We ran DFT-r2SCAN on V2AlC MAX phase (at 600 K) and found that its frequency below which phonons contribute 50% of κL is 208 cm^-1 and its frequency below which phonons contribute 90% of κL is 285 cm^-1.
We ran DFT-r2SCAN on hexagonal GdCuO2 (space group P63/mmc) (at 300 K) and found that its frequency below which phonons contribute 50% of κL is 43 cm^-1 and its frequency below which phonons contribute 90% of κL is 111 cm^-1.
We ran DFT-r2SCAN on L12-ordered Cu3Ag (at 600 K) and found that its frequency below which phonons contribute 50% of κL is 74 cm^-1 and its frequency below which phonons contribute 90% of κL is 154 cm^-1.
When 33R-SiC (space group R3m) (at 600 K) is calculated with DFT-r2SCAN, the frequency below which phonons contribute 50% of κL is 205 cm^-1 and the frequency below which phonons contribute 90% of κL is 399 cm^-1.
When Ca3CuIrO6 (space group C2/c) (at 300 K) is calculated with DFT-r2SCAN, the frequency below which phonons contribute 50% of κL is 61 cm^-1 and the frequency below which phonons contribute 90% of κL is 220 cm^-1.
We ran r2SCAN+U on rhombohedral La2MgNiO6 (space group R-3) (at 300 K) and found that its frequency below which phonons contribute 50% of κL is 95 cm^-1 and its frequency below which phonons contribute 90% of κL is 385 cm^-1.
When rhombohedral Mg2FePtO6 (space group R3) (at 300 K) is calculated with r2SCAN+U, the frequency below which phonons contribute 50% of κL is 70 cm^-1 and the frequency below which phonons contribute 90% of κL is 142 cm^-1.
We ran r2SCAN+rVV10 on AsS2 (space group P21) (at 600 K) and found that its frequency below which phonons contribute 50% of κL is 32 cm^-1 and its frequency below which phonons contribute 90% of κL is 62 cm^-1.
We ran DFT-r2SCAN on tetragonal AgZn2GaS4 (space group I-42m) (at 300 K) and found that its frequency below which phonons contribute 50% of κL is 34 cm^-1 and its frequency below which phonons contribute 90% of κL is 114 cm^-1.
We ran DFT-r2SCAN on tetragonal Gd2Ge2O7 (space group P41212) (at 300 K) and found that its frequency below which phonons contribute 50% of κL is 53 cm^-1 and its frequency below which phonons contribute 90% of κL is 107 cm^-1.
When hexagonal ZrTe (space group P-6m2) (at 300 K) is calculated with DFT-r2SCAN, the frequency below which phonons contribute 50% of κL is 84 cm^-1 and the frequency below which phonons contribute 90% of κL is 139 cm^-1.
When rhombohedral PaOI2 (space group R3m) (at 600 K) is calculated with r2SCAN+rVV10, the frequency below which phonons contribute 50% of κL is 53 cm^-1 and the frequency below which phonons contribute 90% of κL is 114 cm^-1.